Calculated properties

MgGdCu2 in Fm-3m | r²SCAN (remark: without LO-TO splitting) | highest optical phonon frequency at Γ 224 cm-1
Mo2AlC in P6_3/mmc, in the unit cell of Ta2AlC | HSE06 (remark: without LO-TO splitting) | highest optical phonon frequency at Γ 609 cm-1
NaGeNO in Pmmn | HSE06 (remark: without LO-TO splitting) | highest optical phonon frequency at Γ 713 cm-1
K2MgC2O6 in R-3m | PBEsol (remark: without LO-TO splitting) | highest optical phonon frequency at Γ 1434 cm-1
cubic calcium metasilicate perovskite in Pm-3m, -1% [001] uniaxial strain | HSE06 (remark: without LO-TO splitting) | highest optical phonon frequency at Γ 777 cm-1
InGa2AlSb4 in P-42m | LDA (remark: without LO-TO splitting) | highest optical phonon frequency at Γ 316 cm-1
CdAuSn in F-43m | PBEsol (remark: without LO-TO splitting) | highest optical phonon frequency at Γ 125 cm-1
lead chloride (PbCl2) in P2_1/m, +0.5% biaxial strain parallel to (100) | r²SCAN (remark: without LO-TO splitting) | highest optical phonon frequency at Γ 192 cm-1